Computed values

crystal & space group & system & method & remark & result \\
\hline
a-InGaO (In:Ga = 2:1) & - & O atom (bonded to 3 In and 1 Ga; to 2 In and 1 Ga without the defect; 3.42 Å from the defect) at an O vacancy holding one H (charge -1; as H on metal; the missing O was bonded to 3 In and 1 Ga; nearest metals In at 1.9 Å, Ga at 2.1 Å, In at 2.1 Å, In at 2.6 Å and In at 3.3 Å) & r²SCAN & such values missed their lab check; a learned potential made the glass; the structure isn't a minimum in HSE06; it may ionize in a larger cell; metals trap two of the electrons, and in HSE06 such forms are almost never as stable as charge +1 & ¹⁷O quadrupole coupling constant (C_Q) 2.95 MHz; asymmetry parameter η of the electric field gradient tensor 0.50 \\
layered hexagonal (held flat) AlN with Mg on 37.5% of the cation sites and Mo on 12.5% of the cation sites & - & stress-free, one quasi-random Al24Mg18Mo6N48 cell & HSE06 on r²SCAN+rVV10 geometries & not checked against measurements; an electronic state is unsure & highest occupied level relative to that of the wurtzite phase, aligned at the anions -0.24 eV; shift of the conduction band minimum from its wurtzite-phase value, referenced to the anions -0.08 eV \\
interstitial carbon near the interface between amorphous Al2O3 and the underlying amorphous InGaZn4O7 & - & 0.1 Å into the amorphous Al2O3 from interface 2, bonded to 2 O + 1 Zn at charge +3, bonded to 1 Ga + 1 O + 1 Zn at charge 0, Fermi level at the VBM of amorphous InGaZn4O7, against graphite & HISS & one site in one model; includes a wider rearrangement of the stack; not checked against measurements & defect formation energy in charge state +1 1.02 eV; defect formation energy in charge state 0 4.47 eV \\
Ga7AlAs8 & F-43m & Ba on Ga's site, an ordered alloy, on the 24g site with 4 As neighbours at a mean 2.46 Å & HSE06 & not checked against measurements & PL FWHM (300 K, electron capture, initial charge 0) 0.31 eV \\